First-principles data

hydroxylated α-Al2O3(0001), with 15.3 bridging OH per nm², band of the antisymmetric C-H stretch of CH3 bonded to Si (the higher in wavenumber of 2 such; 2 modes per cell) at the reacting site after the step O-H* + O-SiMe2(NMe2)* → (O)2SiMe2* + HNMe2 (earlier: SiMe2(NMe2)2 binds at O-H and loses NMe2 as HNMe2), 1.4 nm² cell; r2SCAN+rVV10 (remark: such values missed their lab check in r2SCAN+rVV10; the product may have lower forms); intensity-weighted ⟨ν̃_harm⟩: 3131 cm^-1; 0→1 transition wavenumber (Morse oscillator estimate): 3004 cm^-1; ω_harm (D in place of H): 2314 cm^-1
OH-terminated amorphous SiO2 (4.1 OH nm⁻²), band of the rock of CH3 bonded to C (mixed with the C-C stretch of CH3 bonded to C; one mode per cell) at the reacting site before the step (O)2Hf(NEtMe)2* + H2O → (O)2Hf(NEtMe)(OH)* + HNEtMe (earlier: Hf(NEtMe)4 binds at O-H and loses NEtMe as HNEtMe, then the grafted group loses NEtMe as HNEtMe to another O-H), 1.5 nm² per periodic cell; r2SCAN+rVV10 (remark: such values missed their lab check in r2SCAN+rVV10; one small patch, and a learned potential made the glass); harmonic frequency: 1074 cm^-1
hydroxylated (-111) face of monoclinic-phase HfO2 with singly coordinated OH at 2.3 nm⁻² and bridging OH at 2.3 nm⁻², band of the bend of OH bonded to two Hf (the lower in wavenumber of 2 such; one mode per cell) at the reacting site before the step O-H* + InMe3 → O-InMe2* + CH4, 1.3 nm² per periodic cell; rev-vdW-DF2 (remark: such values missed their lab check in r2SCAN+rVV10); harmonic frequency: 947 cm^-1
β-Si3N4(0001) surface terminated with 6.0 NH2 and 6.0 NH per nm², band of the rock of NH2 bonded to Si (the 2nd highest in wavenumber of 3 such; one mode per cell) at the reacting site before the step N-H* + N-Hf(NH2)3* → (N)2Hf(NH2)2* + NH3 (earlier: HfCl4 binds at N-H and loses Cl as HCl, then NH3 replaces the grafted group's Cl with NH2, releasing HCl (three times)), 1.5 nm² per periodic cell; PBEsol (remark: such values missed their lab check in r2SCAN+rVV10); harmonic frequency: 946 cm^-1
(2×1)-reconstructed Si(100) surface with each dimer atom capped by a single H, band of the bend of CH bonded to two C (the 3rd highest in wavenumber of 9 such; 2 modes per cell) at the reacting site after the step Si-H* + SiPh(OMe)3 → Si-SiPh(OMe)2* + MeOH, 1.2 nm² per periodic cell; PBEsol (remark: the product may have lower forms); intensity-weighted ⟨ν̃_harm⟩: 1148 cm^-1
clean Al(111) surface, band of the rock of CH3 bonded to N (mixed with the antisymmetric N-C stretch of CH3 bonded to N; the 3rd highest in wavenumber of 3 such; 7 modes per cell) at the reacting site after the step Hf(NMe2)4 → Hf(NMe2)3* + NMe2*, 1.1 nm² per periodic cell; rev-vdW-DF2 (remark: such values missed their lab check in r2SCAN+rVV10; the product may have lower forms); intensity-weighted ⟨ν̃_harm⟩: 1041 cm^-1
bare Mo(110), band of the antisymmetric deformation of CH3 bonded to C (one mode per cell) at the reacting site before the step Et* + H* → C2H6 (earlier: C2H6 dissociates at a bond to H), 1.1 nm² cell; r2SCAN+rVV10 (remark: such values missed their lab check in r2SCAN+rVV10); harmonic frequency: 1344 cm^-1; ω_harm (D in place of H): 960 cm^-1
hydroxylated m-ZrO2(-111) surface at a bridging OH coverage of 4.5 nm⁻², band of the bend of OH bonded to Hf and two Zr (the lower in wavenumber of 2 such; one mode per cell) at the reacting site before the step O-H* + O-HfCl3* → (O)2HfCl2* + HCl (earlier: HfCl4 binds at O-H and loses Cl as HCl), 1.3 nm² per periodic cell; PBEsol (remark: such values missed their lab check in r2SCAN+rVV10); harmonic frequency: 619 cm^-1
wurtzite gallium(III) nitride [P6_3mc], complex formed by substitutional phosphorus on the nitrogen site and the gallium self-interstitial, charge +1, C1 symmetry, local vibrational mode: the 2nd highest of 4 found about its light atoms, in a phonon gap; HSE06 at r2SCAN's lattice (remark: its lab check passed, but had no case like this); harmonic vibrational frequency: 420 cm^-1
hydroxylated hexagonal La2O3(0001) at a coverage of 10.0 OH per nm², band of the O-H stretch of hydrogen-bonded OH bonded to two La (one mode per cell) at the reacting site before the step O-H* + MoO2Cl2 → O-MoO2Cl* + HCl, 1.2 nm² per periodic cell; PBEsol (remark: such values missed their lab check in r2SCAN+rVV10; one of several forms of this termination); harmonic frequency: 3478 cm^-1
OH-terminated amorphous InGaZnO4 (6.9 OH nm⁻²), band of the symmetric C-H stretch of CH3 bonded to Ga (2 modes per cell) at the reacting site before the step O-GaMe2* + H2O → O-GaMe(OH)* + CH4 (earlier: GaMe3 binds at O-H and loses Me as CH4), 1.2 nm² per periodic cell; rev-vdW-DF2 (remark: such values missed their lab check in r2SCAN+rVV10; one small patch, and a learned potential made the glass); intensity-weighted ⟨ν̃_harm⟩: 2936 cm^-1
calcium fluoride [Fm-3m], complex formed by substitutional oxygen on the fluorine site and substitutional yttrium on the calcium site, charge 0, C3v symmetry, local vibrational mode: the 2nd highest of 2, 2-fold degenerate; r²SCAN (remark: may lie within the host's longitudinal optical band); harmonic vibrational frequency: 450 cm^-1; harmonic frequency from the reduced set of displacements used to compare functionals: 452 cm^-1